We ran PBEsol on Ti2CuAl3 [P3m1] and found that its C33 is 249.4 GPa, its C44 is 46.86 GPa, its Hill-averaged Poisson ratio is 0.328, its polycrystalline longitudinal sound velocity is 6.128 km/s, its polycrystalline transverse sound velocity is 3.104 km/s and its θ_D from elastic constants is 415.3 K.
When MgHgSn2P4 [I-4] is calculated with PBEsol, the C33 is 85.73 GPa, the C44 is 38.04 GPa, the Hill-averaged Poisson ratio is 0.308, the polycrystalline longitudinal sound velocity is 4.536 km/s, the polycrystalline transverse sound velocity is 2.391 km/s and the θ_D from elastic constants is 272.6 K.
When silver perrhenate (AgReO4) [I-4] is calculated with PBEsol, the C33 is 4.76 GPa, the C44 is 1.24 GPa, the Hill-averaged Poisson ratio is 0.349, the polycrystalline longitudinal sound velocity is 1.110 km/s, the polycrystalline transverse sound velocity is 0.534 km/s and the θ_D from elastic constants is 57.71 K.
We ran PBEsol on PbZnHg2S4 [I-42m] and found that its C33 is 55.60 GPa, its C44 is 11.83 GPa, its ω_max(Γ) of the simulation cell is 296.3 cm^-1, its mixing energy relative to PbHg3S4 and PbZn3S4 in the I-42m structure is -10.05 meV per atom, its Hill-averaged Poisson ratio is 0.432 and its polycrystalline longitudinal sound velocity is 3.187 km/s.
We ran PBEsol+D3 on dicesium zinc tetrachloride (Cs2ZnCl4) [I4/mmm] and found that its C33 is 41.65 GPa, its C44 is 3.64 GPa, its Hill-averaged Poisson ratio is 0.333, its polycrystalline longitudinal sound velocity is 3.036 km/s, its polycrystalline transverse sound velocity is 1.518 km/s and its θ_D from elastic constants is 163.7 K.
When WV2C2Si [P6_3/mmc] is calculated with PBEsol, the C33 is 363.1 GPa, the C44 is 180.0 GPa, the Hill-averaged Poisson ratio is 0.272, the polycrystalline longitudinal sound velocity is 7.097 km/s, the polycrystalline transverse sound velocity is 3.973 km/s and the θ_D from elastic constants is 593.8 K.
We ran PBEsol on Ti2Ni2Cu2InAl [P-4m2] and found that its C33 is 198.0 GPa, its C44 is 97.25 GPa, its Hill-averaged Poisson ratio is 0.327, its polycrystalline longitudinal sound velocity is 5.682 km/s, its polycrystalline transverse sound velocity is 2.880 km/s and its θ_D from elastic constants is 404.1 K.
When WRu3Ge4 [R3] is calculated with PBEsol, the C33 is 368.1 GPa, the C44 is 67.32 GPa, the Hill-averaged Poisson ratio is 0.319, the polycrystalline longitudinal sound velocity is 5.270 km/s, the polycrystalline transverse sound velocity is 2.716 km/s and the θ_D from elastic constants is 372.4 K.
When LaSH [P63/mmc] is calculated with r2SCAN, the C33 is 131.9 GPa, the C44 is 54.23 GPa, the Hill-averaged Poisson ratio is 0.225, the polycrystalline longitudinal sound velocity is 5.468 km/s, the polycrystalline transverse sound velocity is 3.258 km/s and the θ_D from elastic constants is 408.6 K.
We ran PBEsol on RbHgScF6 [P312] and found that its C33 is 21.96 GPa, its C44 is 10.14 GPa, its Hill-averaged Poisson ratio is 0.341, its polycrystalline longitudinal sound velocity is 2.993 km/s, its polycrystalline transverse sound velocity is 1.471 km/s and its θ_D from elastic constants is 183.7 K.
When CaWS4 [I4_1/a] is calculated with PBEsol, the C33 is 48.78 GPa, the C44 is 11.94 GPa, the ω_max(Γ) of the simulation cell is 468.9 cm^-1, the Hill-averaged Poisson ratio is 0.358, the polycrystalline longitudinal sound velocity is 3.779 km/s and the polycrystalline transverse sound velocity is 1.779 km/s.
We ran PBEsol on TaWMoP3 [R3] and found that its C33 is 487.2 GPa, its C44 is 199.5 GPa, its direction-averaged Drude plasma frequency is 4.962 eV, its ω_p (basal plane) is 4.338 eV, its ħω_p,c is 6.019 eV and its ρ_0λ averaged over transport directions is 10.98 10⁻¹⁶ Ω m².
We ran HSE03 on YRu2GeAs [I4mm] and found that its C33 is 248.8 GPa, its C44 is 72.57 GPa, its Hill-averaged Poisson ratio is 0.269, its polycrystalline longitudinal sound velocity is 5.654 km/s, its polycrystalline transverse sound velocity is 3.179 km/s and its θ_D from elastic constants is 406.9 K.
When Sc2HfN3 [P-3m1] is calculated with PBEsol, the C33 is 457.7 GPa, the C44 is 182.6 GPa, the Hill-averaged Poisson ratio is 0.193, the polycrystalline longitudinal sound velocity is 7.862 km/s, the polycrystalline transverse sound velocity is 4.849 km/s and the θ_D from elastic constants is 711.6 K.
We ran PBEsol on Hf3Pd2Zn [P4mm] and found that its C33 is 178.8 GPa, its C44 is 69.33 GPa, its direction-averaged Drude plasma frequency is 3.086 eV, its ω_p (basal plane) is 3.518 eV, its ħω_p,c is 1.954 eV and its ρ_0λ averaged over transport directions is 16.50 10⁻¹⁶ Ω m².
We ran r2SCAN on HgAg2SiS4 [I-42m] and found that its C33 is 79.48 GPa, its C44 is 18.90 GPa, its Hill-averaged Poisson ratio is 0.380, its polycrystalline longitudinal sound velocity is 4.003 km/s, its polycrystalline transverse sound velocity is 1.761 km/s and its θ_D from elastic constants is 210.0 K.
When Mg2NbPd3 [P4/mmm] is calculated with HSE06, the C33 is 165.6 GPa, the C44 is 79.91 GPa, the Hill-averaged Poisson ratio is 0.289, the polycrystalline longitudinal sound velocity is 5.105 km/s, the polycrystalline transverse sound velocity is 2.782 km/s and the θ_D from elastic constants is 368.7 K.
When Ti6GaSn2 [P-62m] is calculated with PBEsol, the C33 is 145.6 GPa, the C44 is 76.88 GPa, the Hill-averaged Poisson ratio is 0.292, the polycrystalline longitudinal sound velocity is 5.677 km/s, the polycrystalline transverse sound velocity is 3.075 km/s and the θ_D from elastic constants is 392.0 K.
When NbCoPtSi2 [I-4m2] is calculated with PBEsol, the C33 is 374.0 GPa, the C44 is 55.82 GPa, the Hill-averaged Poisson ratio is 0.340, the polycrystalline longitudinal sound velocity is 5.770 km/s, the polycrystalline transverse sound velocity is 2.838 km/s and the θ_D from elastic constants is 395.3 K.
When Y2HfC3 [I4/mmm] is calculated with PBEsol, the C33 is 302.1 GPa, the C44 is 84.12 GPa, the direction-averaged Drude plasma frequency is 5.765 eV, the ω_p (basal plane) is 6.019 eV, the ħω_p,c is 5.219 eV and the ρ_0λ averaged over transport directions is 8.273 10⁻¹⁶ Ω m².
When CaBi2HfO6 [R3] is calculated with PBEsol, the C33 is 109.9 GPa, the C44 is 37.06 GPa, the Hill-averaged Poisson ratio is 0.345, the polycrystalline longitudinal sound velocity is 4.053 km/s, the polycrystalline transverse sound velocity is 1.972 km/s and the θ_D from elastic constants is 269.3 K.
We ran PBEsol on ordered Ta0.75Nb0.25N [P-6m2] and found that its C33 is 848.2 GPa, its C44 is 250.3 GPa, its Hill-averaged Poisson ratio is 0.215, its polycrystalline longitudinal sound velocity is 7.160 km/s, its polycrystalline transverse sound velocity is 4.312 km/s and its θ_D from elastic constants is 645.5 K.
We ran PBEsol on SrMn2Cl6 [P-31m] and found that its C33 is 42.19 GPa, its C44 is 17.28 GPa, its largest on-site spin moment is 4.444 μB, its Hill-averaged Poisson ratio is 0.338, its polycrystalline longitudinal sound velocity is 4.224 km/s and its polycrystalline transverse sound velocity is 2.089 km/s.
When ZrReSeTe3 [P3m1] is calculated with rVV10, the C33 is 50.41 GPa, the C44 is 8.83 GPa and the Hill-averaged Poisson ratio is 0.341.
When TiW2CN2 [P3m1] is calculated with PBEsol, the C33 is 790.8 GPa, the C44 is 210.3 GPa, the Hill-averaged Poisson ratio is 0.230, the polycrystalline longitudinal sound velocity is 7.212 km/s, the polycrystalline transverse sound velocity is 4.269 km/s and the θ_D from elastic constants is 653.3 K.
We ran PBEsol on Ti6Ga2C [P4/mmm] and found that its C33 is 201.0 GPa, its C44 is 86.68 GPa, its Hill-averaged Poisson ratio is 0.259, its polycrystalline longitudinal sound velocity is 6.763 km/s, its polycrystalline transverse sound velocity is 3.859 km/s and its θ_D from elastic constants is 520.8 K.
We ran HSE06 on V2Zn2C [R-3m] and found that its C33 is 209.0 GPa, its C44 is 19.16 GPa, its Hill-averaged Poisson ratio is 0.369, its polycrystalline longitudinal sound velocity is 5.171 km/s, its polycrystalline transverse sound velocity is 2.354 km/s and its θ_D from elastic constants is 340.7 K.
We ran PBEsol on Y2NiIn [P4/mmm] and found that its C33 is 105.3 GPa, its C44 is 37.94 GPa, its direction-averaged Drude plasma frequency is 4.646 eV, its ω_p (basal plane) is 4.634 eV, its ħω_p,c is 4.668 eV and its ρ_0λ averaged over transport directions is 13.22 10⁻¹⁶ Ω m².
We ran HSE06 on NbTi2InB [P4/mmm] and found that its C33 is 334.6 GPa, its C44 is 66.20 GPa, its Hill-averaged Poisson ratio is 0.252, its polycrystalline longitudinal sound velocity is 6.534 km/s, its polycrystalline transverse sound velocity is 3.763 km/s and its θ_D from elastic constants is 491.7 K.
When PdAl6Ge2 [P-62m] is calculated with PBEsol, the C33 is 125.7 GPa, the C44 is 42.30 GPa, the Hill-averaged Poisson ratio is 0.322, the polycrystalline longitudinal sound velocity is 5.474 km/s, the polycrystalline transverse sound velocity is 2.805 km/s and the θ_D from elastic constants is 365.9 K.
When TiMo3S4Te4 [P3m1] is calculated with HSE06+D3(BJ), the C33 is 82.79 GPa, the C44 is 23.76 GPa and the Hill-averaged Poisson ratio is 0.247.
We ran PBEsol on LaAu4ZnIn [I-4m2] and found that its C33 is 191.1 GPa, its C44 is 22.76 GPa, its Hill-averaged Poisson ratio is 0.374, its polycrystalline longitudinal sound velocity is 3.418 km/s, its polycrystalline transverse sound velocity is 1.532 km/s and its θ_D from elastic constants is 191.2 K.